CuO on the (111) surface of copper; detailed balance with unit sticking on r²SCAN+rVV10//rev-vdW-DF2 (remark: the same calculation in rev-vdW-DF2 missed its lab check on binding energies); log10 of the desorption rate constant in s⁻¹ (200 °C) -31.1; log10 of the desorption rate constant in s⁻¹ (300 °C) -22.8; log10 of the desorption rate constant in s⁻¹ (400 °C) -17.0
Si3N4(0001) (β phase, NH2: 6.0 nm⁻², NH: 6.0 nm⁻²), C atom (in C6H19HfN4; bonded to 2 H, N and C; one of 2 alike) of the adsorbed product of the step N-Hf(NEtMe)3* + N2H4 → N-Hf(NEtMe)2(NHNH2)* + HNEtMe (earlier: Hf(NEtMe)4 binds at N-H and loses NEtMe as HNEtMe), adsorbate coverage of 0.67 per nm²; r²SCAN+rVV10 (remark: the product may have lower forms); bond length C-H 1.10 Å; bond length C-N 1.45 Å; bond length C-C 1.53 Å; height above the adsorbate-free surface's top heavy atom 2.8 Å
Al1 N1 (P63mc), ordered substitutional alloy with Mg occupying 1/8 of the Al sites, hexagonal wurtzite, P3m1-symmetric Al7MgN8 simulation cell with no net charge; DFT (r2SCAN); mean lattice constant a (of the host's cell) 3.133 Å; mean lattice constant c (of the host's cell) 5.037 Å; magnetic moment of Mg 0.02 μB; volume change per Mg atom (from the pure host) 5.1 Å³
bimolecular surface step on Al/Ni-terminated NiAl(110) that takes Ni(tmeda)Cl2* + AlCl2* to Ni(tmeda)Cl* + AlCl3*, tmeda: tetramethylethylenediamine; r²SCAN+rVV10//rev-vdW-DF2 (remark: the same calculation in rev-vdW-DF2 missed its lab check; the saddle is only one stage's, and another may be higher; a lower minimum lies just before the saddle; DFT didn't follow the whole path); activation barrier from the separately adsorbed reactants 0.41 eV
gaseous Si(NCO)3, name: tris(isocyanato)silicon; ωB97M-V without VV10//ωB97X-D3(BJ); dipole moment 0.72 D
amorphous InGaZnO4 (cooled at 3 K/ps), Zn atom (bonded to 4 O and 1 H; to 4 O without the defect; 2.18 Å from the defect) at an O vacancy holding one H (charge -1; as H on metal; the missing O was bonded to 1 In, 1 Ga and 2 Zn; nearest metals Ga at 1.2 Å, Ga at 1.7 Å, Ga at 2.8 Å, Zn at 3.0 Å and In at 3.3 Å); LAK on r²SCAN geometries (remark: such values missed their lab check; a learned potential made the glass; it may ionize in a larger cell; metals trap two of the electrons, and in HSE06 such forms are almost never as stable as charge +1); quadrupole coupling C_Q of ⁶⁷Zn -36.3 MHz
Al1 As1, hydrogen substituting for arsenic; hybrid DFT (HSE06); highest stable charge 2 e
tetragonal Al3 Ti1 (I4/mmm), (110)-oriented surface, outer planes as cut: AlTi/Al2/AlTi/Al2 at depths of 0.0/1.4/2.7/4.1 Å, axes: 3.8 × 3.8 × 8.6 Å; optB88-vdW//rev-vdW-DF2 (remark: not checked against measurements); surface energy (at mid-range chemical potentials) 2.3 J/m2
Hf0.5Zr0.5O2 in the tetragonal P42/nmc structure with Cd replacing 6.25% of the cations, charge-balanced by vacancies on 3.12% of the O sites, fully relaxed, single Hf15Zr15Cd2O62 SQS; r²SCAN+rVV10 (remark: the tetragonal cell is distorted, and is tetragonal only on average); effective coordination number of O 3.5; mean bond length of O 2.148 Å
MoBr adsorbed on the O-precovered (12.1 nm⁻²), Si-terminated (112) surface of tetragonal MoSi2, periodic surface cell of 1.24 square nanometres; optB88-vdW//rev-vdW-DF2 (remark: the same calculation in rev-vdW-DF2 missed its lab check on clean surfaces; the surface itself rearranges; the layer rearranges into a higher form than its reference, and a lower one may exist; the layer has a lower arrangement that the search missed; may include a further rebuilding of the surface); formation energy (against Mo(s), HBr(g) and H2(g)) 0.18 eV; change in adsorption energy from the clean surface (positive if weaker) 1.79 eV
prereaction complex for the ligand exchange NbCl5(g) + Al(C2H5)3(g) → Nb(C2H5)Cl4(g) + Al(C2H5)2Cl(g), S = 0; ωB97X-D3(BJ); Al-Cl distance (bond that the reaction forms) 2.54 Å; Al-Cl Mayer bond order (bond that the reaction forms) 0.34
ligand redistribution ScCl3(g) + SiH2Cl2(g) → ScHCl2(g) + SiHCl3(g); ωB97M-V//ωB97X-D3(BJ) (remark: not checked against measurements); reaction enthalpy at 298 K 119.6 kJ/mol; Gibbs energy of reaction at 100 °C and 1 bar 116.8 kJ/mol; Gibbs energy of reaction at 200 °C and 1 bar 115.5 kJ/mol; Gibbs energy of reaction at 300 °C and 1 bar 113.9 kJ/mol; Gibbs energy of reaction at 400 °C and 1 bar 112.3 kJ/mol
cluster of 2 Rh atoms on freestanding single-layer MoS2 with one S vacancy per 16 top-layer S sites, lowest total energy among the structures sampled, no cluster-surface reaction; HSE06+D3(BJ)//r²SCAN+rVV10 (remark: the same calculation in r2SCAN+rVV10 missed its lab check); binding energy per atom against free atoms (positive if bound) 3.80 eV
TiAlN2 (I41/amd), Au migration by the vacancy mechanism, an ordered alloy, on N's site, paired with a vacancy of N; PBEsol on r²SCAN geometries (remark: the same calculation in r2SCAN missed its lab check); activation energy of diffusion at a fixed vacancy concentration 2.55 eV
orthorhombic Ge2 Ni1 (Cmce), r2SCAN-relaxed structure, c < b < a; r²SCAN + Boltzmann transport with a constant relaxation time (remark: this method missed its lab check on Hall coefficients for a constant mean free path); ordinary weak-field Hall coefficient at 295 K (negative if electron-like) (field along a) 3.60 ×10⁻¹⁰ m³/C; ordinary weak-field Hall coefficient at 295 K (negative if electron-like) (field along b) -0.962 ×10⁻¹⁰ m³/C; ordinary weak-field Hall coefficient at 295 K (negative if electron-like) (field along c) -1.58 ×10⁻¹⁰ m³/C; ordinary weak-field Hall coefficient at 295 K (negative if electron-like) (averaged over directions) 0.355 ×10⁻¹⁰ m³/C
amorphous SiO2 with 4.1 OH per 100 Å² of surface, reaction O-H* + RuO4 → O-RuO3(OH)* at a full inhibitor layer of butanoic acid (bound by nPrCOOH + OH* → C4H7O2* + H2O; 3.4 per nm²), cell footprint 1.45 nm², gas pressure set to 10 Pa; transition-state theory on HSE06-D3(BJ)//r²SCAN+rVV10 (remark: not checked against measurements; an unconfirmed saddle; one patch of a glass that a learned potential made; the slab has a lower form; with estimated vibrations); log10 of the rate constant of the reaction from the adsorbed state in s⁻¹ (250 °C) -8.9
NH2- and H-passivated Si(100)-2×1 (one of each per dimer, NH2 lining one side of the row and H the other), O atom (in C2H4O2; bonded to C, and to Si of the surface) of reacted acetic acid (inserted into a surface Si-Si bond), adsorbate coverage of 0.85 per nm²; PBEsol ΔSCF on r²SCAN+rVV10 geometries (remark: not checked against measurements; other products may be lower); core-level O 1s binding-energy shift (relative to O bonded to C in gaseous AcOH) -2.37 eV
reactant complex of the gas-phase ligand exchange Ti(N(CH3)2)4 + Al(CH3)3 → Ti(N(CH3)2)3(CH3) + Al(N(CH3)2)(CH3)2, S = 0; ωB97X-D3(BJ); Ti-N distance (bond that the reaction breaks) 2.07 Å; Ti-N Mayer bond order (bond that the reaction breaks) 0.60; Al-C distance (bond that the reaction breaks) 1.99 Å; Al-C Mayer bond order (bond that the reaction breaks) 1.04; Ti-C distance (bond that the reaction forms) 3.68 Å; Ti-C Mayer bond order (bond that the reaction forms) 0.06
native oxide of Co metal (wurtzite CoO(0001) model, 5.7 bridging OH groups per nm²), reaction C6H6N* + H* → aniline at a full inhibitor layer of aniline (bound by aniline + OH* → C6H6N* + H2O; 3.6 per nm²), 1.40 nm² periodic slab model; transition-state theory on optB88-vdW//r²SCAN+rVV10 (remark: r2SCAN+rVV10 missed its lab check on layers' densities and losses; other bonds change too; this method nearly closes the oxide's gap); Arrhenius activation energy of desorption of the gaseous product (250 °C) 1.14 eV; log10 of the rate constant of desorption of the gaseous product in s⁻¹ (250 °C) 7.2
H interstitial in 2:2:1 (In:Ga:Zn) amorphous In-Ga-Zn oxide, simulation cell of 168 atoms, sample ID 2; r²SCAN + transition-state theory (remark: a learned potential made the glass; the activation energy is too high, to judge by measurements); activation energy of the defect's diffusivity (charge +1, 100 to 400 °C) 1.26 eV; log10 of the diffusivity's Arrhenius prefactor in cm²/s (charge +1, 100 to 400 °C) -1.3
gas-phase reaction MoCl4(NCMe)2 + H2 → MoHCl3(NCMe)2 + HCl, NCMe: acetonitrile; CCSD(T)//PBE0-D3(BJ) (remark: not checked against measurements; oxidative addition wasn't searched); activation enthalpy at 298 K (one step, from separated reactants) 132.1 kJ/mol
CH3CH2CH2C adsorbed on Si-terminated tetragonal WSi2(112); RPBE//rev-vdW-DF2 (remark: the same calculation in rev-vdW-DF2 missed its lab check); formation energy (against CH4(g) and H2(g)) 3.68 eV
bare Ru(0001) slab, C atom (in C3H9Si; bonded to 3 H and Si; one of 3 alike) of the adsorbed product of the step SiMe3(NMe2) → SiMe3* + NMe2*, adsorbate coverage of 0.99 per nm²; PBEsol ΔSCF on r²SCAN+rVV10 geometries (remark: its lab check passed, but had no case like this; the product may have lower forms); core-level C 1s binding energy (from the Fermi level, calibrated to one measured line) 283.34 eV
amorphous InZnO_x (In/Zn = 1/1), H atom (of a hydroxyl; nearest O at 1.010 and 1.59 Å; its O has Zn at 1.99 Å (which has 4 O), In at 2.19 Å (4 O), In at 2.35 Å (6 O)) at an O vacancy holding two H (charge +2; as one H on metal and a hydroxyl; the missing O was bonded to 2 In and 1 Zn; nearest metals Zn at 1.9 Å, In at 2.0 Å, In at 2.3 Å, In at 3.2 Å and In at 3.4 Å); HSE06 on r²SCAN geometries (remark: such values missed their lab check, which had only other elements; a learned potential made the glass); quadrupole coupling C_Q of ²H 0.166 MHz; field-gradient asymmetry η 0.05
F occupying the oxygen site in amorphous 2:1:1 In-Ga-Zn oxide, oxygen site, original nearest neighbors: Zn 1.94 Å, In 2.12 Å, In 2.14 Å, In 2.19 Å; HSE06 (relaxed in HSE06) (remark: a learned potential made the glass; not checked against measurements; one site in one model); reaction energy of filling the O vacancy (negative if favourable) (from ½F2, charge 0 when empty and +1 when filled, Fermi level at the conduction band minimum) -4.23 eV; reaction energy of filling the O vacancy (negative if favourable) (from ½F2, charge +2 when empty and +1 when filled, Fermi level at the conduction band minimum) -4.59 eV
In-doped wurtzite GaN with In on 16.7% of cation sites, 0 GPa, one Ga40In8N48 quasirandom supercell, spatially uniform +P to −P switching through P6_3/mmc; DFT (r2SCAN) (remark: not checked against measurements); switching barrier 462.9 meV per formula unit; energy of the reversed state relative to the start, with the dopants left in place 0.1 meV per formula unit; spontaneous polarization (half the charge switched along c) 128.1 μC/cm²
MoO2(CH3)Br(a) → MoO2Br(a) + CH3(a) on the molybdenum (111) surface; rev-vdW-DF2 (remark: this method puts whole depositions too far uphill); reaction energy (each species adsorbed separately) -0.32 eV
the reaction Si3H8* → SiH3SiH2* + SiH3* on Si-terminated CoSi2(111) precovered with 16.1 Si per nm², 1.12 nm² cell; optB88-vdW//rev-vdW-DF2 (remark: not checked against measurements); reaction energy (each species adsorbed separately) -1.15 eV
Co (P63/mmc), free-standing 0.86 nm diameter [10-10] nanowire, 24 atoms per repeat, 300 K, current along the wire; DFT (PBEsol) (remark: not checked against measurements; a lower magnetic state may have been missed); ballistic conductance 7.44 G₀; ballistic conductance per cross-sectional area 0.988 ×10¹⁵ S/m²; ratio to the bulk's ballistic conductance per area 0.909; ratio to the bulk's conductivity (at the same constant relaxation time) 0.843; share of the ballistic conductance in the majority spin channel 53 %
gas-phase ion-pair formation e⁻ + SnMe2F2 → SnMe2F⁺ + F⁻ + e⁻; PBE0-D3(BJ)//ωB97X-D3(BJ) (remark: not checked against measurements); thermochemical threshold energy at 0 K 8.88 eV
wurtzite ZnO with Li on 25% of the cation sites and B on 25% of the cation sites, stress-free, one quasi-random Zn24Li12B12O48 cell, single domain; r²SCAN+rVV10 (remark: this method missed its lab check); piezoelectric constant d33 16.9 pm/V; piezoelectric constant d31 -7.8 pm/V; piezoelectric constant d15 -9.5 pm/V; piezoelectric constant d33,f of a clamped film (along c) 8.62 pm/V
atomic oxygen adsorbed on suspended monolayer 2H-WSe2 subjected to 4% equibiaxial tension; rev-vdW-DF2 (remark: the same atoms are lower as another defect; not checked against measurements); formation energy when neutral (from O2 gas) 0.26 eV